First-principles data

Ir1 Ni1 Si2 (Pmm2, orthorhombic), neutral antisite Ni on the Si sublattice (next to 2 Ir, 4 Ni and 6 Si), supercell of 32 atoms by PBEsol => mean density of states in a window of roughly ±0.4 eV centred on EF 0.389 states/eV per atom
Mg1 Si2 (R3̄m, rhombohedral), neutral Mg self-interstitial, supercell of 48 atoms by revPBE+D3(BJ) (remark: doubtful) => mean density of states in a window of roughly ±0.4 eV centred on EF 0.225 states/eV per atom
Ga2 N1 P1 (P3m1, trigonal), substitutional C on the N site, dopant: C, 11.1% by PBEsol => mean density of states in a window of roughly ±0.4 eV centred on EF 0.099 states/eV per atom
fcc La, substitutional Y dopant, 1-in-27 replacement by r²SCAN+SOC (remark: doubtful: the cells may differ in a second way, such as a distortion that only some of them made, so their differences needn't come from the stated change) => mean density of states in a window of roughly ±0.4 eV centred on EF 1.530 states/eV per atom
Mo1 Te4 Ti1, 2D sheet by optB86b-vdW => mean density of states in a window of roughly ±0.4 eV centred on EF 0.700 states/eV per atom
HgBa2CuO4 (P4/mmm), neutral O vacancy (5-fold site), 32-atom cell by PBEsol (remark: doubtful) => mean density of states in a window of roughly ±0.4 eV centred on EF 0.111 states/eV per atom
Mo1 S4 Zr1 (P6̄m2, hexagonal), substitutional P on the S site (next to 3 Mo), 1-in-16 replacement by PBE+D3(BJ) => mean density of states in a window of roughly ±0.4 eV centred on EF 0.266 states/eV per atom
ordered Si₃.₅Ge₀.₅C₃ (Imm2, orthorhombic) by PBE => mean density of states in a window of roughly ±0.4 eV centred on EF 0.072 states/eV per atom
C2 Cr1 Ti1 (R3̄m, rhombohedral) by PBE => mean density of states in a window of roughly ±0.4 eV centred on EF 0.553 states/eV per atom
Pt1 Se4 Sn1 (P2/m, monoclinic), substitutional Zr on the Sn site, 1-in-4 replacement by optB88-vdW => mean density of states in a window of roughly ±0.4 eV centred on EF 0.158 states/eV per atom
TaNbC2 (P-6m2), neutral Nb-on-Ta antisite, 32-atom cell by PBE => mean density of states in a window of roughly ±0.4 eV centred on EF 0.376 states/eV per atom
S2 Ta1, neutral missing S atom in a sheet, supercell of 36 atoms by WC (remark: doubtful) => mean density of states in a window of roughly ±0.4 eV centred on EF 0.458 states/eV per atom
Al1 Mn1 Ni1 Si1 (F4̄3m, cubic) by PBEsol => mean density of states in a window of roughly ±0.4 eV centred on EF 0.566 states/eV per atom, spin polarization near the Fermi level 15.31 %, max. atomic spin moment ms 0.287 Bohr magnetons
Co1 Ni1 Si4 (R3̄m, rhombohedral), substitutional Ga on the Co site, 1-in-4 replacement by PBE => mean density of states in a window of roughly ±0.4 eV centred on EF 0.272 states/eV per atom
C5 Ta3 Ti2 (C2/m, monoclinic), substitutional Nb on the Ta site (site 1 of 2), dopant: Nb, 11.1% by PBE => mean density of states in a window of roughly ±0.4 eV centred on EF 0.299 states/eV per atom
C1 Hf5 N5 Ta1 (P3m1, trigonal), substitutional P on the C site, 1-in-4 replacement by PBEsol => mean density of states in a window of roughly ±0.4 eV centred on EF 0.295 states/eV per atom
Hf2CO (R-3m), S substituting for C, 14.3% S by r²SCAN => mean density of states in a window of roughly ±0.4 eV centred on EF 0.310 states/eV per atom
Al4 Ta1 Ti1 (Amm2, orthorhombic), substitutional Ge on the Al site (site 3 of 4), 1-in-24 replacement by PBE => mean density of states in a window of roughly ±0.4 eV centred on EF 0.457 states/eV per atom
Pt1 Te1 (R3̄m, rhombohedral), neutral N at an interstitial site, supercell of 28 atoms by PBEsol => mean density of states in a window of roughly ±0.4 eV centred on EF 0.449 states/eV per atom
Ba2 Nb1 O6 Ti1 (P4/mmm, tetragonal) by vdW-DF-cx => mean density of states in a window of roughly ±0.4 eV centred on EF 0.200 states/eV per atom
MgCu2 (Fd-3m), Ag substituting for Cu, 1 in 16 by revPBE => mean density of states in a window of roughly ±0.4 eV centred on EF 0.383 states/eV per atom
Co2Ni2SiGe (Pm), Pt substituting for Ni (next to 5 Co, 2 Ge, 3 Ni and 3 Si), 25% Pt by r²SCAN => mean density of states in a window of roughly ±0.4 eV centred on EF 0.481 states/eV per atom, spin polarization near the Fermi level -29.73 %, total spin moment per cell 4.582 Bohr magnetons, max. atomic spin moment ms 1.403 Bohr magnetons
Se6 Sn2 Ti1 (R3̄, rhombohedral), neutral antisite Sn on the Se sublattice, supercell of 36 atoms by optB88-vdW => mean density of states in a window of roughly ±0.4 eV centred on EF 0.346 states/eV per atom
Mo1 N2 Zr1 (P6̄m2, hexagonal) by r²SCAN => mean density of states in a window of roughly ±0.4 eV centred on EF 0.389 states/eV per atom